r2SCAN meta-GGA predicts that H at the Σ5 (001) twist GB in fcc Ir (solute at its minimum-energy site, area per solute 0.74 nm²) has a distance between the hydrogen solute and its closest iridium neighbor of 1.85 Å, a Bader charge of the hydrogen solute of -0.11 e and an atomic volume of the H solute (Voronoi) of 10.3 Å3.